crystal; system; method; remark; result
α-cristobalite SiO2(101) at a single-silanol coverage of 4.9 groups/nm²; etch step (*O)3Si(CF3) + H2O(g) → (*O)2Si(CF3)(OH) + *OH (H2O breaking the Si-O back bond), lateral cell size: 1.63 nm²; HSE06-D3(BJ)//r2SCAN+rVV10; -; "computed E_g of the thin slab before reaction, surface states included 7.87 eV; highest occupied orbital energy of the initial slab on the absolute vacuum scale -9.34 eV; pre-reaction lowest unoccupied energy level of the slab with respect to vacuum -1.47 eV; computed gap between the highest occupied and lowest unoccupied levels of the thin slab at the TS, including surface states 7.30 eV; computed bandgap of the thin slab with surface states in the adsorbed-product configuration 7.59 eV"
hydrogen-terminated silicon (111) with one Si-H bond per top-layer atom; etch step (*Si)SiH(OH)2 + HCl(g) → *SiH + SiHCl(OH)2(g) (HCl breaking the last Si-Si back bond), lateral cell size: 1.15 nm²; HSE06-D3(BJ)//r2SCAN+rVV10; its k-points omit Γ, so the gap may be too wide; "computed E_g of the thin slab before reaction, surface states included 1.85 eV; highest occupied orbital energy of the initial slab on the absolute vacuum scale -5.15 eV; pre-reaction lowest unoccupied energy level of the slab with respect to vacuum -3.29 eV; computed gap between the highest occupied and lowest unoccupied levels of the thin slab at the TS, including surface states 1.86 eV; computed gap between the highest occupied and lowest unoccupied levels of the thin slab, surface states included, after the step and loss of any gaseous product 1.85 eV; highest occupied energy level of the slab relative to vacuum after the reaction step and removal of any gaseous product -5.28 eV"